At the GGA-PBEsol level, B3CrTi [Cmcm, #63] shows a formation energy of -0.6 eV per atom.
At the PET-OMAD-S (machine-learned potential) level, As2CuGaRb [P-4m2, #115] shows a formation energy of -0.2 eV per atom.